r²SCAN+rVV10 predicts that a lone H2 molecule on pristine, unsupported monolayer 1H-WS2 (physisorbed) has a centre-of-mass height above the mid-plane of the sheet of 4.62 Å, an acute angle between the molecular axis and the sheet normal of 84 deg, an atoms-in-molecules (AIM) net charge of the molecule of 0.00 e, a minimum H(molecule)–S(membrane) separation of 3.38 Å, a molecular H-H bond length of 0.743 Å and a maximum displacement d_max of any atom in the sheet of 0.00 Å.